Calculated properties

Ta4IrAg3 [Pmmm] by r²SCAN+rVV10 → computed band gap 0.00 eV
HInS [Pm], uniaxial strain ∥ [001]: +1% by r²SCAN+D4 → computed band gap 2.08 eV
CdFr₄P₂ [R3̄m] by GGA-PBEsol → elastic tensor component C33 30.89 GPa, elastic tensor component C44 4.62 GPa, VRH Poisson's ratio 0.306, vL (polycrystal) 1.974 km/s, shear sound speed (polycrystalline) 1.043 km/s, Debye temperature (elastic) 97.53 K
In₃Ir₄Pb₃ [P2/m] by GGA-PBEsol → N(E) within ~0.2 eV of EF 0.410 states/eV per atom, shear modulus (VRH average) 35.88 GPa, E_Hill 98.66 GPa, VRH Poisson's ratio 0.375, vL (polycrystal) 3.564 km/s, shear sound speed (polycrystalline) 1.595 km/s
Ca₂Fe₃O₈Sc [Cm], at the lattice parameters of Ca₂ScIn₃O₈ by HSE06 hybrid DFT → total magnetic moment per atom 1.07 μ_B/atom
Al₃GaMg₂O₈ [R3m], under biaxial strain of +1.2% in the (101̄0) plane by GW (G0W0 from r²SCAN) → computed band gap 6.33 eV
HgZn4S3Se2 [Imm2] by PET-MAD-S 1.6 (machine-learned potential) → formation energy per atom -0.79 eV/atom
Au₂BaBi₂ [P2₁/m] by r2SCAN meta-GGA → ρ 10.90 g/cm3, average nearest-neighbor distance 2.972 angstrom, a-axis length 5.124 angstrom, unit-cell parameter b 4.892 angstrom, lattice parameter c 11.54 angstrom, conventional-cell β 91.64 degrees
MgPd2Ga [Fm-3m] by r²SCAN+SOC → N(E) within ~0.2 eV of EF 0.377 states/eV per atom
CaFeN3 [Cmcm] by GGA-PBEsol → N(E) within ~0.2 eV of EF 0.600 states/eV per atom
NbO₁₆Ta₃Y₄ [C2], at the lattice parameters of Sc₄Ta₃NbO₁₆ by r2SCAN meta-GGA → average nearest-neighbor distance 1.929 angstrom, mean bond length between the Y site and its 6 nearest neighbours 2.216 angstrom
CuNSTi [R3̄m], at the lattice parameters of CuHfNS by r2SCAN meta-GGA → N(E) within ~0.2 eV of EF 0.270 states/eV per atom
Pd₃Pt₃W₂ [C222] by HSE06 hybrid DFT → B0 289 GPa
SrAuO2 [C2/m], -1% uniaxial strain along [010] by HSE06 hybrid DFT → atomic volume 15.8 A^3/atom
CuF₆Sc [R3̄m] by GGA-PBEsol → total magnetic moment per atom 0.25 μ_B/atom
C₆Ti₂V₃W [P3̄m1] by optB86b-vdW (remark: doubtful: it includes the strain energy of another functional's geometry) → formation energy per atom -0.57 eV/atom